Calculated properties

According to transition-state theory on rev-vdW-DF2//r2SCAN+rVV10, the reaction O-[C6H15Si]* + Hf(NMe2)4 → O-Hf(NMe2)3* + [C6H15Si]NMe2 (Hf(NMe2)4 = tetrakis(dimethylamido)hafnium) at a full inhibitor layer of butyl(dimethylamino)dimethylsilane (bound by SiMe2(nBu)(NMe2) + H* → SiC6H15* + C2H7N; 2.1 per nm²) on OH-terminated amorphous SiO2 (4.1 OH nm⁻²) (1.45 nm² surface unit cell, gas-phase pressure of 10 Pa) (remark: not checked against measurements; from a constrained structure, not a true saddle; one patch of a glass that a learned potential made; the separated products may be too high; the slab has a lower form; the true top may be higher; with estimated vibrations) has a lg(r_net / s⁻¹) per site, competing pathways excluded, T = 150 °C of -20.9, a lg(r_net / s⁻¹) per site, competing pathways excluded, T = 250 °C of -17.9 and a lg(r_net / s⁻¹) per site, competing pathways excluded, T = 350 °C of -15.9.